Calculated properties

With r2SCAN with HSE06 band edges, we obtain for the point defect V_Sn in SnMg2GeP4 (space group I-4) (remark: further charges may be stable) a unpaired electrons (charge +2) of 0.00, a unpaired electrons (charge +1) of 1, a unpaired electrons (charge 0) of 0.00 and a unpaired electrons (charge -2) of 0.00.

With r2SCAN+rVV10 with HSE06 band edges, we obtain for the point defect Mg_Na in DyNa3Cl6 (space group P2_1/c) (site 2a at 0 0 0) (remark: further charges may be stable) a unpaired electrons (charge +1) of 0.00 and a unpaired electrons (charge 0) of 1.

With r2SCAN with HSE06 band edges, we obtain for O on C's site in 3C-SiC (space group F-43m) (remark: further charges may be stable) a unpaired electrons (charge +2) of 0.00 and a unpaired electrons (charge +1) of 1.

With r2SCAN with HSE06 band edges, we obtain for the point defect Nb_Zr in zircon (ZrSiO4) a unpaired electrons (charge +1) of 0.00, a unpaired electrons (charge 0) of 1 and a unpaired electrons (charge -1) of 0.00.